Relaxed structures from a DFT study of these cases, among others:
- the reaction 1/2 I2(g) → I(surface) on initially bare Si(100), with buckled dimers (p(2×2)), after adsorbing 1.7 I per nm²
- the reaction I(g) → I(surface) on initially bare Si(100), with buckled dimers (p(2×2)), after adsorbing 1.7 I per nm²
- the reaction HI(g) → I(surface) + 1/2 H2(g) on initially bare Si(100), with buckled dimers (p(2×2)), after adsorbing 1.7 I per nm²
- the removal of one surface atom as SiI(g) on initially bare Si(100), with buckled dimers (p(2×2)), after adsorbing 1.7 I per nm²
- the removal of one surface atom as SiI2(g) on initially bare Si(100), with buckled dimers (p(2×2)), after adsorbing 1.7 I per nm²
- the removal of one surface atom as Si(g) on bare Si(100), with buckled dimers (p(2×2))
- the reaction 1/2 I2(g) → I(surface) on initially bare Si(100), with buckled dimers (p(2×2)), after adsorbing 3.4 I per nm²
- the reaction I(g) → I(surface) on initially bare Si(100), with buckled dimers (p(2×2)), after adsorbing 3.4 I per nm²

They can include metastable forms and reference structures, such as a clean host or a free molecule. Learned potentials proposed many of the starting structures, and made any amorphous part.

The surface at one coverage (H16I2Si56), relaxed in r2SCAN+rVV10 with the first 32 atoms held:
74
Lattice="10.8715 0 0 0 10.8715 0 0 0 29" pbc="T T F"
H 0.814 0.797 2.007
H 6.227 0.815 2
H 1.92 1.904 2.007
H 7.338 1.927 2
H 3.515 3.532 2.007
H 8.969 3.509 2
H 4.622 4.638 2.007
H 10.08 4.62 2
H 6.25 6.233 2.007
H 0.791 6.251 2
H 7.356 7.339 2.007
H 1.903 7.362 2
H 3.533 8.945 2
H 8.951 8.968 2.007
H 4.644 10.056 2
H 10.057 10.074 2.007
Si 0 0 2.929
Si 5.436 0 2.929
Si 2.718 2.718 2.929
Si 8.154 2.718 2.929
Si 0 5.436 2.929
Si 5.436 5.436 2.929
Si 2.718 8.154 2.929
Si 8.154 8.154 2.929
Si 4.077 1.359 4.287
Si 9.513 1.359 4.287
Si 1.359 4.077 4.287
Si 6.795 4.077 4.287
Si 4.077 6.795 4.287
Si 9.513 6.795 4.287
Si 1.359 9.513 4.287
Si 6.795 9.513 4.287
Si 8.143 0.011 5.646
Si 5.477 2.681 5.645
Si 10.827 2.763 5.643
Si 2.706 5.446 5.646
Si 8.174 5.415 5.64
Si 0.037 8.113 5.645
Si 5.392 8.197 5.638
Si 2.724 10.865 5.648
Si 1.334 1.385 6.911
Si 4.095 4.061 6.915
Si 6.781 6.808 6.88
Si 9.528 9.495 6.916
Si 6.819 1.349 7.094
Si 9.499 4.091 7.108
Si 1.369 6.77 7.095
Si 4.058 9.531 7.094
Si 0 0.002 8.245
Si 2.718 2.717 8.245
Si 5.471 5.422 8.213
Si 8.166 8.118 8.212
Si 5.429 0.016 8.491
Si 8.155 2.714 8.519
Si 0.004 5.434 8.519
Si 2.702 8.161 8.491
Si 6.667 4.11 9.749
Si 4.17 6.738 9.701
Si 9.478 6.922 9.749
Si 6.851 9.418 9.701
Si 9.669 1.367 9.787
Si 4.081 1.506 9.775
Si 1.352 3.92 9.786
Si 1.213 9.51 9.774
Si 2.025 0.694 10.512
Si 3.431 4.675 10.505
Si 8.913 10.159 10.505
Si 7.697 5.892 10.902
Si 5.985 7.604 10.926
Si 0.452 2.266 11.242
Si 5.037 3.151 11.204
Si 10.437 8.555 11.2
I 8.344 5.246 13.19
I 5.269 8.32 13.175

The surface at one coverage (H16I4Si56), relaxed in r2SCAN+rVV10 with the first 32 atoms held:
76
Lattice="10.8715 0 0 0 10.8715 0 0 0 29" pbc="T T F"
H 0.814 0.797 2.007
H 6.227 0.815 2
H 1.92 1.904 2.007
H 7.338 1.927 2
H 3.515 3.532 2.007
H 8.969 3.509 2
H 4.622 4.638 2.007
H 10.08 4.62 2
H 6.25 6.233 2.007
H 0.791 6.251 2
H 7.356 7.339 2.007
H 1.903 7.362 2
H 3.533 8.945 2
H 8.951 8.968 2.007
H 4.644 10.056 2
H 10.057 10.074 2.007
Si 0 0 2.929
Si 5.436 0 2.929
Si 2.718 2.718 2.929
Si 8.154 2.718 2.929
Si 0 5.436 2.929
Si 5.436 5.436 2.929
Si 2.718 8.154 2.929
Si 8.154 8.154 2.929
Si 4.077 1.359 4.287
Si 9.513 1.359 4.287
Si 1.359 4.077 4.287
Si 6.795 4.077 4.287
Si 4.077 6.795 4.287
Si 9.513 6.795 4.287
Si 1.359 9.513 4.287
Si 6.795 9.513 4.287
Si 2.691 0.038 5.644
Si 0.014 2.71 5.645
Si 5.414 2.734 5.644
Si 2.757 5.397 5.643
Si 8.115 5.475 5.643
Si 5.458 8.138 5.644
Si 10.858 8.162 5.645
Si 8.181 10.833 5.644
Si 6.79 1.339 6.908
Si 9.499 4.098 6.911
Si 1.373 6.774 6.911
Si 4.081 9.533 6.908
Si 1.358 1.382 7.086
Si 4.092 4.069 7.102
Si 6.779 6.802 7.101
Si 9.514 9.489 7.086
Si 8.123 2.736 8.203
Si 2.749 8.135 8.204
Si 5.436 0 8.259
Si 0 5.436 8.261
Si 0 0 8.456
Si 2.71 2.733 8.513
Si 5.436 5.436 8.516
Si 8.161 8.139 8.513
Si 9.424 1.422 9.681
Si 6.931 4.042 9.74
Si 3.94 6.83 9.741
Si 1.447 9.45 9.682
Si 4.144 1.293 9.753
Si 1.373 4.236 9.8
Si 9.498 6.636 9.8
Si 6.728 9.579 9.753
Si 10.165 3.474 10.51
Si 0.706 7.398 10.511
Si 7.647 0.535 10.937
Si 5.945 2.263 10.929
Si 4.927 8.609 10.929
Si 3.225 10.337 10.938
Si 8.548 4.986 11.219
Si 2.323 5.886 11.219
I 2.37 0.009 13.182
I 5.381 3.014 13.202
I 5.49 7.857 13.202
I 8.505 10.863 13.181

The surface at one coverage (H16I6Si56), relaxed in r2SCAN+rVV10 with the first 32 atoms held:
78
Lattice="10.8715 0 0 0 10.8715 0 0 0 29" pbc="T T F"
H 0.814 0.797 2.007
H 6.227 0.815 2
H 1.92 1.904 2.007
H 7.338 1.927 2
H 3.515 3.532 2.007
H 8.969 3.509 2
H 4.622 4.638 2.007
H 10.08 4.62 2
H 6.25 6.233 2.007
H 0.791 6.251 2
H 7.356 7.339 2.007
H 1.903 7.362 2
H 3.533 8.945 2
H 8.951 8.968 2.007
H 4.644 10.056 2
H 10.057 10.074 2.007
Si 0 0 2.929
Si 5.436 0 2.929
Si 2.718 2.718 2.929
Si 8.154 2.718 2.929
Si 0 5.436 2.929
Si 5.436 5.436 2.929
Si 2.718 8.154 2.929
Si 8.154 8.154 2.929
Si 4.077 1.359 4.287
Si 9.513 1.359 4.287
Si 1.359 4.077 4.287
Si 6.795 4.077 4.287
Si 4.077 6.795 4.287
Si 9.513 6.795 4.287
Si 1.359 9.513 4.287
Si 6.795 9.513 4.287
Si 8.129 0.032 5.643
Si 5.459 2.692 5.643
Si 8.186 5.403 5.641
Si 2.686 5.46 5.643
Si 0.026 8.131 5.643
Si 5.411 8.179 5.638
Si 10.856 2.734 5.653
Si 2.73 10.86 5.653
Si 4.062 4.068 6.904
Si 6.799 6.791 6.894
Si 9.521 9.528 6.904
Si 1.357 1.361 6.962
Si 6.8 1.369 7.093
Si 9.524 4.066 7.092
Si 1.349 6.79 7.093
Si 4.073 9.516 7.074
Si 5.454 5.41 8.196
Si 8.18 8.135 8.196
Si 2.731 2.729 8.276
Si 10.86 10.858 8.276
Si 5.428 0.001 8.474
Si 8.154 2.729 8.506
Si 10.86 5.435 8.506
Si 2.716 8.161 8.474
Si 6.766 4.222 9.729
Si 4.138 6.701 9.681
Si 9.367 6.824 9.729
Si 6.888 9.451 9.681
Si 9.57 1.286 9.769
Si 4.029 1.429 9.76
Si 1.432 4.019 9.769
Si 1.289 9.561 9.76
Si 6.205 7.384 10.506
Si 4.999 3.241 10.926
Si 3.275 4.928 10.943
Si 10.349 8.59 10.926
Si 8.661 10.315 10.943
Si 2.23 0.488 10.959
Si 0.508 2.209 10.968
Si 7.766 5.823 11.178
I 5.734 2.931 13.244
I 10.695 2.894 13.225
I 3.022 5.75 13.24
I 10.659 7.856 13.244
I 2.945 10.645 13.198
I 7.839 10.567 13.24

The surface at one coverage (H16I8Si56), relaxed in r2SCAN+rVV10 with the first 32 atoms held:
80
Lattice="10.8715 0 0 0 10.8715 0 0 0 29" pbc="T T F"
H 0.814 0.797 2.007
H 6.227 0.815 2
H 1.92 1.904 2.007
H 7.338 1.927 2
H 3.515 3.532 2.007
H 8.969 3.509 2
H 4.622 4.638 2.007
H 10.08 4.62 2
H 6.25 6.233 2.007
H 0.791 6.251 2
H 7.356 7.339 2.007
H 1.903 7.362 2
H 3.533 8.945 2
H 8.951 8.968 2.007
H 4.644 10.056 2
H 10.057 10.074 2.007
Si 0 0 2.929
Si 5.436 0 2.929
Si 2.718 2.718 2.929
Si 8.154 2.718 2.929
Si 0 5.436 2.929
Si 5.436 5.436 2.929
Si 2.718 8.154 2.929
Si 8.154 8.154 2.929
Si 4.077 1.359 4.287
Si 9.513 1.359 4.287
Si 1.359 4.077 4.287
Si 6.795 4.077 4.287
Si 4.077 6.795 4.287
Si 9.513 6.795 4.287
Si 1.359 9.513 4.287
Si 6.795 9.513 4.287
Si 5.46 2.693 5.634
Si 10.847 2.743 5.634
Si 0.025 8.129 5.634
Si 5.411 8.178 5.634
Si 8.132 0.022 5.654
Si 8.176 5.414 5.654
Si 2.696 5.458 5.654
Si 2.74 10.85 5.654
Si 1.349 1.37 6.918
Si 4.087 4.067 6.918
Si 6.784 6.806 6.918
Si 9.523 9.502 6.918
Si 6.784 1.37 7.083
Si 9.524 4.066 7.083
Si 1.348 6.806 7.083
Si 4.088 9.502 7.083
Si 0 0 8.235
Si 2.718 2.718 8.235
Si 5.436 5.436 8.235
Si 8.154 8.154 8.235
Si 5.436 0 8.482
Si 8.154 2.718 8.482
Si 0 5.436 8.482
Si 2.718 8.154 8.482
Si 9.553 1.26 9.721
Si 3.977 1.4 9.72
Si 1.459 4.036 9.721
Si 6.754 4.177 9.72
Si 4.117 6.696 9.721
Si 9.413 6.836 9.72
Si 6.894 9.472 9.721
Si 1.318 9.613 9.72
Si 0.448 2.27 10.851
Si 4.988 3.166 10.851
Si 5.884 7.706 10.851
Si 10.424 8.602 10.85
Si 2.148 0.57 10.997
Si 3.288 4.866 10.997
Si 7.584 6.006 10.997
Si 8.724 10.302 10.998
I 5.903 2.253 12.929
I 10.406 3.184 12.93
I 0.467 7.689 12.929
I 4.97 8.62 12.93
I 2.339 0.379 13.444
I 3.098 5.058 13.444
I 7.774 5.815 13.444
I 8.534 10.494 13.444

The surface at one coverage (H16I10Si56), relaxed in r2SCAN+rVV10 with the first 32 atoms held:
82
Lattice="10.8715 0 0 0 10.8715 0 0 0 29" pbc="T T F"
H 0.814 0.797 2.007
H 6.227 0.815 2
H 1.92 1.904 2.007
H 7.338 1.927 2
H 3.515 3.532 2.007
H 8.969 3.509 2
H 4.622 4.638 2.007
H 10.08 4.62 2
H 6.25 6.233 2.007
H 0.791 6.251 2
H 7.356 7.339 2.007
H 1.903 7.362 2
H 3.533 8.945 2
H 8.951 8.968 2.007
H 4.644 10.056 2
H 10.057 10.074 2.007
Si 0 0 2.929
Si 5.436 0 2.929
Si 2.718 2.718 2.929
Si 8.154 2.718 2.929
Si 0 5.436 2.929
Si 5.436 5.436 2.929
Si 2.718 8.154 2.929
Si 8.154 8.154 2.929
Si 4.077 1.359 4.287
Si 9.513 1.359 4.287
Si 1.359 4.077 4.287
Si 6.795 4.077 4.287
Si 4.077 6.795 4.287
Si 9.513 6.795 4.287
Si 1.359 9.513 4.287
Si 6.795 9.513 4.287
Si 2.668 0.05 5.638
Si 0.007 2.711 5.636
Si 2.722 5.441 5.649
Si 5.475 8.114 5.612
Si 8.149 10.868 5.649
Si 5.456 2.712 5.65
Si 8.141 5.448 5.672
Si 0.006 8.133 5.65
Si 4.083 9.506 6.825
Si 6.838 1.384 7.034
Si 4.112 4.101 6.989
Si 9.528 4.061 6.975
Si 1.334 6.751 7.033
Si 9.489 9.478 6.989
Si 1.322 1.396 7.08
Si 6.784 6.805 7.083
Si 2.75 8.234 8.213
Si 5.355 10.84 8.213
Si 2.741 2.826 8.377
Si 8.222 2.762 8.413
Si 10.827 5.368 8.412
Si 8.204 8.13 8.45
Si 10.764 10.848 8.377
Si 5.461 5.385 8.45
Si 4.07 1.335 9.599
Si 3.916 6.762 9.592
Si 1.384 9.52 9.599
Si 6.827 9.674 9.591
Si 9.448 6.648 9.849
Si 9.513 1.368 9.867
Si 1.349 4.077 9.866
Si 6.943 4.141 9.85
Si 5.832 2.312 10.778
Si 0.406 7.758 10.777
Si 2.316 0.403 10.893
Si 7.529 0.6 11.006
Si 0.58 2.139 11.032
Si 2.118 6.06 11.005
I 5.451 8.139 11.183
Si 8.678 4.914 11.297
I 4.531 3.235 12.653
I 10.359 9.054 12.657
I 3.066 10.526 13.116
I 2.838 6.311 13.344
I 7.278 10.743 13.343
I 0.248 2.474 13.419
Si 8.147 5.441 13.629
I 6.51 7.071 14.616
I 7.573 3.358 14.835
I 10.223 6.015 14.849

A gas (I3Si, net moment 1 μB), relaxed in r2SCAN+rVV10:
4
I3Si
Si 0.005 -0.003 -0.569
I 2.329 -0.039 0.208
I -1.134 2.039 0.166
I -1.2 -1.997 0.195

The surface at one coverage (H16I12Si56), relaxed in r2SCAN+rVV10 with the first 32 atoms held:
84
Lattice="10.8715 0 0 0 10.8715 0 0 0 29" pbc="T T F"
H 0.814 0.797 2.007
H 6.227 0.815 2
H 1.92 1.904 2.007
H 7.338 1.927 2
H 3.515 3.532 2.007
H 8.969 3.509 2
H 4.622 4.638 2.007
H 10.08 4.62 2
H 6.25 6.233 2.007
H 0.791 6.251 2
H 7.356 7.339 2.007
H 1.903 7.362 2
H 3.533 8.945 2
H 8.951 8.968 2.007
H 4.644 10.056 2
H 10.057 10.074 2.007
Si 0 0 2.929
Si 5.436 0 2.929
Si 2.718 2.718 2.929
Si 8.154 2.718 2.929
Si 0 5.436 2.929
Si 5.436 5.436 2.929
Si 2.718 8.154 2.929
Si 8.154 8.154 2.929
Si 4.077 1.359 4.287
Si 9.513 1.359 4.287
Si 1.359 4.077 4.287
Si 6.795 4.077 4.287
Si 4.077 6.795 4.287
Si 9.513 6.795 4.287
Si 1.359 9.513 4.287
Si 6.795 9.513 4.287
Si 8.134 0.018 5.599
Si 5.434 2.72 5.63
Si 8.187 5.402 5.642
Si 2.698 5.454 5.599
Si 10.87 8.156 5.63
Si 2.751 10.837 5.642
Si 10.859 2.733 5.706
Si 5.424 8.169 5.706
Si 4.045 4.1 6.919
Si 9.481 9.535 6.919
Si 1.403 1.311 6.973
Si 6.796 1.361 6.981
Si 6.839 6.747 6.973
Si 1.361 6.797 6.981
Si 9.492 4.108 7.142
Si 4.056 9.544 7.142
Si 2.771 2.68 8.281
Si 5.448 5.395 8.274
Si 8.206 8.116 8.281
Si 0.012 10.831 8.274
Si 8.077 2.684 8.445
Si 2.641 8.119 8.444
Si 5.483 0.083 8.455
Si 0.047 5.519 8.455
Si 9.541 1.279 9.633
Si 6.232 3.633 9.624
Si 1.464 4.045 9.618
Si 4.105 6.715 9.632
Si 0.796 9.069 9.624
Si 6.9 9.481 9.618
Si 4.543 1.931 9.654
Si 9.979 7.366 9.654
Si 10.812 2.792 10.88
Si 3.144 5.018 10.919
Si 5.375 8.228 10.88
Si 8.58 10.454 10.92
Si 4.844 3.396 11.563
Si 10.28 8.832 11.563
I 9.114 4.412 11.672
I 3.678 9.848 11.671
I 7.156 0.72 12.57
I 1.721 6.157 12.569
I 1.061 1.711 12.789
I 6.493 7.145 12.789
Si 5.074 3.333 14.059
Si 10.512 8.77 14.059
I 4.246 1.182 14.941
I 9.68 6.621 14.941
I 7.345 3.577 15.014
I 1.912 9.01 15.015
I 3.833 5.01 15.362
I 9.274 10.45 15.361

The surface at one coverage (H16I16Si56), relaxed in r2SCAN+rVV10 with the first 32 atoms held:
88
Lattice="10.8715 0 0 0 10.8715 0 0 0 29" pbc="T T F"
H 0.814 0.797 2.007
H 6.227 0.815 2
H 1.92 1.904 2.007
H 7.338 1.927 2
H 3.515 3.532 2.007
H 8.969 3.509 2
H 4.622 4.638 2.007
H 10.08 4.62 2
H 6.25 6.233 2.007
H 0.791 6.251 2
H 7.356 7.339 2.007
H 1.903 7.362 2
H 3.533 8.945 2
H 8.951 8.968 2.007
H 4.644 10.056 2
H 10.057 10.074 2.007
Si 0 0 2.929
Si 5.436 0 2.929
Si 2.718 2.718 2.929
Si 8.154 2.718 2.929
Si 0 5.436 2.929
Si 5.436 5.436 2.929
Si 2.718 8.154 2.929
Si 8.154 8.154 2.929
Si 4.077 1.359 4.287
Si 9.513 1.359 4.287
Si 1.359 4.077 4.287
Si 6.795 4.077 4.287
Si 4.077 6.795 4.287
Si 9.513 6.795 4.287
Si 1.359 9.513 4.287
Si 6.795 9.513 4.287
Si 5.425 2.714 5.626
Si 8.175 5.43 5.641
Si 2.679 5.467 5.593
Si 8.162 10.862 5.556
Si 0.032 2.699 5.688
Si 0.012 8.15 5.662
Si 5.393 8.188 5.694
Si 2.735 10.85 5.698
Si 6.801 1.279 6.898
Si 4.005 4.102 6.897
Si 9.506 9.579 6.931
Si 9.564 4.107 7.029
Si 1.387 6.79 7.043
Si 6.79 6.784 6.961
Si 1.392 1.326 7.093
Si 4.029 9.502 7.188
Si 8.126 2.69 8.189
Si 5.35 5.454 8.232
Si 8.182 8.164 8.231
Si 2.797 2.741 8.382
Si 5.549 10.869 8.438
Si 10.826 10.854 8.424
Si 0.115 5.375 8.466
Si 2.635 8.09 8.592
Si 6.322 3.638 9.264
Si 9.952 7.249 9.429
Si 4.704 1.923 9.512
Si 9.406 1.452 9.672
Si 4.087 6.606 9.83
Si 0.676 8.994 9.781
Si 6.967 9.454 9.751
Si 1.584 4.104 9.886
Si 10.847 2.792 10.955
Si 5.412 8.156 11.007
Si 8.458 10.721 11.075
I 3.744 9.942 11.307
I 7.079 4.376 11.456
Si 3.032 5.2 11.499
I 8.946 7.259 11.755
Si 10.4 9.612 11.892
I 4.166 2.392 12.008
I 1.079 0.918 12.233
I 1.572 7.11 12.23
I 7.204 0.562 13.046
I 10.289 3.987 13.01
I 5.671 7.549 13.401
Si 3.239 4.28 13.872
Si 10.65 9.566 14.404
I 2.141 9.411 15.117
I 7.333 4.046 15.173
I 9.338 7.724 15.367
I 9.956 0.716 15.641
Si 4.928 4.506 15.585
I 1.635 5.267 15.58
I 4.23 2.475 16.841
I 5.047 6.513 17.057
